Computed values

Compound  Case  Method  Remark  Direct multiphonon capture cross-section at 300 K (hole capture at charge +1) [cm²]
Si  Te substitutional neighboring an As substitutional (Te_Si–As_Si), net spin 1 μB at charge +2 and 0 μB at charge +1  HISS + one-dimensional multiphonon theory with HSE06 coupling  it has rearranged away from the named sites; the pair isn't bound at some charges; one vibration describes it poorly; such values missed their lab check badly, and real capture can be far faster  9.7e-17